Calculated properties

ωB97M-V/SMD//B3LYP-D4 gives the aqueous cleavage of the Si-N bond of Si(NHSiH3)(NH2)2-NH2 (a cluster model of silicon nitride) by acid hydrolysis with H3O⁺ (3 further explicit waters, etchant at 1 mol/L, associative path) (remark: this method missed its lab check) an E_elec rel. to isolated reactants (2nd intermediate, adduct) of -95.5 kJ/mol and an electronic energy of INT3 (adduct) relative to the separated reactants of -85.1 kJ/mol.